Simulation summary

When Ca$_2$ThHf$_6$O$_{16}$ (R$\bar{3}$) is calculated with r2SCAN meta-GGA, the compression modulus is 171 GPa.
When Ba4Y2Cu6NiO15 (Amm2) is calculated with r2SCAN meta-GGA, the net spin moment is 0.00 μB per atom.
We ran r2SCAN meta-GGA on BiAuO$_2$ (C2/c) and found that its net spin moment is 0.00 μB per atom.
We ran the study of doping limits (r2SCAN, against HSE06's band edges) on ordered Mg$_{0.125}$Zn$_{0.875}$O (P3m1) and found that its E$_{CBM}$ − E$_{pin}$ for n-type doping is -1.60 eV and its p-type doping limit relative to the valence band maximum is 0.18 eV.